Simulation summary

two-atom system of uncharged Ne and Mg in free space, lowest electronic state found, relative to the separate atoms by scalar-relativistic CCSD(T) (remark: not checked against measurements) -> interaction energy (1.4 Å apart) 4.983 eV, interaction energy (1.5 Å apart) 3.347 eV, interaction energy (1.6 Å apart) 2.344 eV, interaction energy (1.8 Å apart) 1.302 eV, interaction energy (2 Å apart) 0.817 eV, interaction energy (2.2 Å apart) 0.541 eV
two-atom system of uncharged Li and Hg in free space, lowest electronic state found, relative to the separate atoms by scalar-relativistic CCSD(T) (remark: not checked against measurements) -> interaction energy (0.3 Å apart) 1582.0 eV, interaction energy (0.35 Å apart) 1088.6 eV, interaction energy (0.4 Å apart) 767.5 eV, interaction energy (0.45 Å apart) 553.6 eV, interaction energy (0.5 Å apart) 408.5 eV, interaction energy (0.6 Å apart) 236.7 eV
two-atom system of uncharged Ni and Y in free space, lowest electronic state found, relative to the separate atoms by scalar-relativistic Hartree-Fock (remark: not checked against measurements) -> interaction energy (1.2 Å apart) 42.53 eV, interaction energy (1.3 Å apart) 27.41 eV, interaction energy (1.4 Å apart) 18.19 eV, interaction energy (1.5 Å apart) 12.66 eV, interaction energy (1.6 Å apart) 9.432 eV, interaction energy (1.8 Å apart) 5.899 eV
two-atom system of uncharged Sc and Ga in free space, lowest electronic state found, relative to the separate atoms by scalar-relativistic r²SCAN (remark: not checked against measurements) -> interaction energy (1.1 Å apart) 62.68 eV, interaction energy (1.2 Å apart) 40.64 eV, interaction energy (1.3 Å apart) 26.49 eV, interaction energy (1.4 Å apart) 17.37 eV, interaction energy (1.5 Å apart) 11.42 eV, interaction energy (1.6 Å apart) 7.488 eV
two-atom system of uncharged Al and Re in free space, lowest electronic state found, relative to the separate atoms by scalar-relativistic CCSD(T) (remark: not checked against measurements; lacks spin-orbit coupling, which matters here) -> interaction energy (1.5 Å apart) 13.55 eV, interaction energy (1.6 Å apart) 8.491 eV, interaction energy (1.8 Å apart) 2.737 eV, interaction energy (2 Å apart) 0.249 eV, interaction energy (2.2 Å apart) -0.579 eV
an isolated pair of neutral F and Nb atoms, lowest electronic state found, relative to the separate atoms by scalar-relativistic r²SCAN (remark: not checked against measurements) -> interaction energy (1.1 Å apart) 25.79 eV, interaction energy (1.2 Å apart) 13.44 eV, interaction energy (1.3 Å apart) 5.634 eV, interaction energy (1.4 Å apart) 0.708 eV, interaction energy (1.5 Å apart) -2.371 eV, interaction energy (1.6 Å apart) -4.308 eV
two-atom system of uncharged Sn and I in free space, lowest electronic state found, relative to the separate atoms by scalar-relativistic r²SCAN (remark: not checked against measurements) -> interaction energy (1.4 Å apart) 59.05 eV, interaction energy (1.5 Å apart) 39.99 eV, interaction energy (1.6 Å apart) 26.81 eV, interaction energy (1.8 Å apart) 10.98 eV, interaction energy (2 Å apart) 3.072 eV, interaction energy (2.2 Å apart) -0.756 eV
two-atom system of uncharged Ca and Sn in free space, lowest electronic state found, relative to the separate atoms by scalar-relativistic Hartree-Fock (remark: not checked against measurements) -> interaction energy (2 Å apart) 6.028 eV, interaction energy (2.2 Å apart) 2.775 eV, interaction energy (2.4 Å apart) 0.785 eV, interaction energy (2.6 Å apart) -0.311 eV